Computed values

* V_O complex with 2 N replacing 2 neighboring O, near the a-HfO2/a-InGa3Zn2O8 interface, depth in a-HfO2 = 0.2 Å, relative to interface 1: HSE06 hybrid DFT (remark: one site in one model; includes a wider rearrangement of the stack; the defect moves or rebonds away from this site; a nearby site is lower; a lower state of another sort isn't counted; this method missed its lab check) thermodynamic charge-state transition energy (+5/+3) measured from the valence band top of amorphous InGa3Zn2O8 1.29 eV
* Ga replacing Al near the interface of an amorphous Al2O3 layer on amorphous InGa3Zn2O8, 0.3 Å from interface 2 in a-Al2O3, coordinated by 4 O: HSE06 hybrid DFT (remark: one site in one model; a metastable level; the glass itself may hold the carrier; this method missed its lab check) thermodynamic charge-state transition energy (+1/0) measured from the valence band top of amorphous InGa3Zn2O8 0.83 eV, depth of the (+1/0) defect level below the conduction band edge of amorphous InGa3Zn2O8 2.03 eV, thermodynamic charge-state transition energy (+1/0) measured from the valence band top of amorphous Al2O3 0.46 eV, depth of the (+1/0) defect level below the conduction band edge of amorphous Al2O3 4.98 eV